Simulation summary

When Zn at the Ga position complexed with In at the Ga position in GaN (charge 0, spin 1/2, about Cs symmetry, nucleus: Ga with 4 N at 1.93 to 1.96 Å, 5.04 Å from the atom with the most spin, mean of 2 alike) is calculated with DD-PBE0 on HSE06 geometries (remark: the isotropic part lacks core polarization), the Fermi contact term for ⁶⁹Ga is -17.0 MHz and the anisotropic part (A∥ − a_iso)/2 of the ⁶⁹Ga hyperfine interaction is 2.41 MHz.

We ran r2SCAN on HSE06 geometries on Mo at the Ga position in β-Ga2O3 (C2/m, monoclinic) (charge +2, spin 1/2, on the Ga site with 6 O at a mean 2.00 Å, about Cs symmetry, nucleus: Ga with 4 O at 1.82 to 1.91 Å, 3.52 Å from the atom with the most spin, mean of 2 alike) (remark: the isotropic part lacks core polarization; in a test radical the isotropic part was over 25% off the all-electron value) and found that its Fermi contact term for ⁶⁹Ga is 11.3 MHz and its anisotropic part (A∥ − a_iso)/2 of the ⁶⁹Ga hyperfine interaction is 0.81 MHz.

When Ga at the Al position complexed with F at the O position in theta-Al2O3 (C2/m, monoclinic) (charge 0, spin 1/2, on the Al site with 4 O at a mean 1.77 Å and the O site with 3 Al at a mean 1.83 Å, about Cs symmetry, nucleus: Ga with 3 O at 1.87 to 1.89 Å, part of the defect and with the most spin) is calculated with DD-PBE0 on HSE06 geometries (remark: this charge is never the stable one; the isotropic part lacks core polarization), the Fermi contact term for ⁶⁹Ga is 5446 MHz and the anisotropic part (A∥ − a_iso)/2 of the ⁶⁹Ga hyperfine interaction is 71.2 MHz.

We ran PBEsol on HSE06 geometries on Zn at the Ga position complexed with O at the P position in GaP (charge -1, spin 1/2, about Cs symmetry, nucleus: Ga with 4 P at 2.35 to 2.37 Å, 3.92 Å from the atom with the most spin, mean of 2 alike) (remark: this charge is never the stable one; the isotropic part lacks core polarization) and found that its Fermi contact term for ⁶⁹Ga is 143 MHz and its anisotropic part (A∥ − a_iso)/2 of the ⁶⁹Ga hyperfine interaction is 4.74 MHz.